At the DFT-r2SCAN level, WZn₃N₄ (P4̄3m, cubic) shows a mean atomic volume of 12.1 Å^3/atom.